Simulation summary

crystal & space group & theory & bulk modulus [GPa] \\
\hline
SbAuPdSn & P3m1, No. 156 & PBEsol & 105 \\